First-principles data

With transition-state theory on PBEsol with r²SCAN+rVV10's prefactor, we obtain for one adsorbed Cu atom at an A-type step (square microfacet) of Cu(111) with an alternating Cu–In step edge (remark: the same calculation in r2SCAN+rVV10 missed its lab check on barriers; the adatom is metastable, as it's lower once it enters or rearranges the surface; the added element's arrangement is assumed) a rate per path of hopping along the step's foot (25 °C) of 1.1e+07 s⁻¹, a rate per path of hopping along the step's foot (100 °C) of 1.4e+08 s⁻¹, a rate per path of hopping along the step's foot (250 °C) of 2.5e+09 s⁻¹ and a rate per path of hopping along the step's foot (400 °C) of 1.2e+10 s⁻¹.